{"formula": "asymmetric Σ51 (1 -4 0)/(-10 -2 7) grain boundary (48.9°) in bcc Mo with an interstitial O atom", "case": "site at rank 89 of 121 in descending stability according to a machine-learned interatomic potential, solute atoms per area 0.81 nm⁻²", "xc": "LAK + Landauer transport", "remark": "the same calculation in r2SCAN missed its lab check on pure metals' clean boundaries", "solute-induced increase in specific grain boundary resistance [fΩ m²]": 0.030, "specific resistance (resistance × area) [fΩ m²]": 1.10, "average electron reflection coefficient, incident from the (1 -4 0) grain [%]": 57.2, "average electron reflection coefficient, incident from the (-10 -2 7) grain [%]": 55.1, "Landauer conductance per unit area [×10¹⁵ S/m²]": 0.5122}
{"formula": "InGaZnO4 in a low-density amorphous state at 5.24 g/cm³", "case": "O atom (bonded to 3 Ga at 1.85 to 1.91 Å), sample 1, generated by quenching, no defect introduced", "xc": "LAK on r2SCAN geometries", "remark": "such values missed their lab check; a learned potential made the glass", "nuclear quadrupole coupling constant C_Q of ¹⁷O [MHz]": 4.55}
{"formula": "O-vacancy defect in an a-In-Ga-O film composition of In:Ga = 3:1 (atomic)", "case": "model 1 (180 atoms/cell)", "xc": "r2SCAN meta-GGA", "remark": "a learned potential made the glass; not checked against measurements; the RPA puts such levels lower in energy; corrected for the glass's own relaxation", "energy of the conduction band minimum relative to the (+2/0) transition level, between each charge state's most favourable site [eV]": -0.67}
{"formula": "interstitial O2 molecule in 1:2:1 amorphous In-Ga-Zn oxide (ratio In:Ga:Zn)", "case": "site bordering a void, geometry at charge 0: spin-triplet O2, both O atoms without metal bonds", "xc": "HSE06 hybrid DFT", "remark": "a learned potential made the glass; not checked against measurements, and a related check on crystals missed; one site in one model", "transition level (0/-2) below Ec [eV]": 0.47, "acceptor level (0/-1) below Ec [eV]": 0.71, "double acceptor level (-1/-2) below Ec [eV]": 0.23}
{"formula": "bare Rh(111)", "case": "S atom (bonded to 4 F, and to 2 Rh of the surface) of intact adsorbed SF4, coverage 1.01 per nm²", "xc": "r2SCAN on r2SCAN+rVV10 geometries", "net Bader charge of the sulfur atom in the ground state [e]": 1.94, "final-state Bader charge of S, including the core-hole charge [e]": 1.34, "adsorbate Bader electron gain in the core-hole state (overstates charge transfer)": 1.02}
{"formula": "the reaction RuO(PhEt)* → RuO* + PhEt* on Ru(10-15)", "case": "PhEt: ethylbenzene", "xc": "r2SCAN+rVV10//rev-vdW-DF2", "remark": "the same calculation in rev-vdW-DF2 missed its lab check; the barrier may be too low, as DFT didn't follow the whole path", "Ea from the adsorbed reactant [eV]": 0.28}
{"formula": "a free-standing (100) film of 2 cation layers cut from polar orthorhombic (Pca21) ZrO2", "case": "polar axis c, with 2 H2O taken up on each face per 26 Å² cell", "xc": "r2SCAN+rVV10", "remark": "not checked against measurements", "average bond length of 2-fold coordinated surface O [Å]": 2.01, "mean Bader charge of 2-coordinate oxygen at the surface [e]": -1.26, "average bond length of 3-fold coordinated surface O [Å]": 2.15, "mean Bader charge of 3-coordinate oxygen at the surface [e]": -1.35, "average bond length of 4-fold coordinated surface O [Å]": 2.19, "mean Bader charge of 4-coordinate oxygen at the surface [e]": -1.33}
{"formula": "hydrogenated amorphous silicon carbonitride (SiCN:H) with 21% H (modelled as Si46N32C26H28)", "case": "one CO2 molecule, at one cell's lowest site, centred 2.15 Å from the nearest atom of the undisturbed glass, closest contact O to H 2.18 Å", "xc": "r2SCAN on r2SCAN+rVV10 geometries", "remark": "not checked against measurements; the glass is a bond-switching model; for the intact gas, which may also react with the glass", "energy of solution from the gas phase (negative if energetically favourable) [eV]": 0.05}